model 3 of the polar SiO$_{2}$/4H-SiC interfaces, Si atom (bonded to 1 H at 1.79 Å and 4 C at 1.89 to 1.93 Å; bonded to the added H; 6.4 Å into the 4H-SiC from the interface at the C face (000-1) of 4H-SiC) at interstitial H (charge -1; 7.0 Å into the 4H-SiC from the interface at the C face (000-1) of 4H-SiC) in a stack / PBEsol ΔSCF on HSE06 geometries (remark: atoms' shifts narrowly missed their lab check; one small model of the interface; the frozen core made Si's shifts 12% too large in test molecules) / Si 2p BE shift vs. the same atom without the defect -0.51 eV / Si 2p core-level shift in the initial-state approximation, with respect to the same atom in the absence of the defect -0.46 eV / final-state contribution to the Si 2p core-level shift relative to the same atom without the defect -0.05 eV
nitrided SiO$_{2}$/Si(001), Si atom (bonded to 1 O at 1.66 Å, 1 N at 1.70 Å and 2 Si at 2.33 to 2.42 Å; bonded to the added N; 1.1 Å into the Si from the interface) at a regular Si-Si bond with added N (charge -1; 1.0 Å into the Si from the interface) in a stack / PBEsol ΔSCF on HSE06 geometries (remark: atoms' shifts narrowly missed their lab check; one small model of the interface; the frozen core made Si's shifts 12% too large in test molecules) / Si 2p XPS chemical shift from the mean binding energy inside the defect-free silicon 0.83 eV / initial-state Si 2p CLS vs. the mean line of the defect-free Si interior 0.25 eV / screening contribution to the Si 2p binding-energy shift with respect to the average inside the silicon without the defect 0.58 eV